Q: What does derived from a calculation of effective masses (r²SCAN on HSE06+D3's structure, without spin-orbit coupling) give for HgI5La in Cm?
A: The electron mass in the lightest direction within the layers in r2SCAN is 0.45 mₑ and the ratio of the heaviest to the lightest electron mass within the layers in r2SCAN is 43.9.